Calculated properties

| Compound | System | Functional | Minimum bond length from adsorbed-species oxygen to surface rhodium [Å] | O–O bond length in the adsorbate [Å] |
|---|---|---|---|---|
| O$_{2}$_ad on the rhodium (111) facet already bearing Cp ligands at a surface density of 1.3 nm⁻² | 1.57 nm² of surface per periodic cell | rev-vdW-DF2 | 1.98 | 1.44 |